First-principles data

Calculations on tetragonal Sr2MgWO6 (under biaxial strain of +1% in the (001) plane) with r²SCAN yield a lowest zone-centre optic mode frequency (negative when imaginary) of -47.56 cm-1.

With GGA-PBEsol, we obtain for SnSi3 [P-4m2] a lowest zone-centre optic mode frequency (negative when imaginary) of 91.73 cm-1.

Calculations on a 2D sheet of AlBCO with PW91 yield a lowest zone-centre optic mode frequency (negative when imaginary) of 125.4 cm-1.

Calculations on AlBAs2 [R3m, rhombohedral] (using the GaBAs2 cell parameters) with GGA-PBEsol yield a lowest zone-centre optic mode frequency (negative when imaginary) of 83.12 cm-1.